Simulation summary

In4Ga3As4Sb3 (R3m, No. 160), ε_biax = +2% in the (0001) plane | MACE-MPA-0 (machine-learned potential) | average volume per atom: 30.6 A^3/atom
NbSn2S6 (P-31m) | vdW-DF | E_f: -0.78 eV atom⁻¹
sodium zinc antimonide (Na4ZnSb2) (R-3m, No. 166) | SOGGA | electron effective mass: 0.15 m_0
Sn3Ga intermetallic (Pm-3m, No. 221), keeping the Cu3Ga lattice | GGA-PBEsol | D(E) averaged from about 0.2 eV below to about 0.2 eV above EF: 0.385 states/eV per atom | elastic constant C11: 801.2 GPa | elastic constant C12: 821.5 GPa | elastic constant C44: 219.6 GPa
Cr2PdTe6 (P-31m), +0.5% uniaxial strain along [11-20] | HSE | total magnetic moment per atom: 0.57 Bohr magnetons per atom
Pt3SnS3Se5 (Pm, No. 6), ε_biax = -1% in the (001) plane | LDA | calculated bandgap energy: 0.35 eV
indium(III) antimonide (Cmcm, No. 63), ε_biax = -1% in the (100) plane | GGA-PBEsol | D(E) averaged from about 0.4 eV below to about 0.4 eV above EF: 0.374 states/eV per atom | strain energy: 2.139 meV/atom | mean in-plane stress σ∥ (positive = tensile): -1.397 GPa
AgAu2InBi2 intermetallic (P-4m2, No. 115) | WC | lowest optical phonon frequency at Γ (imaginary shown as negative): 29.98 cm⁻¹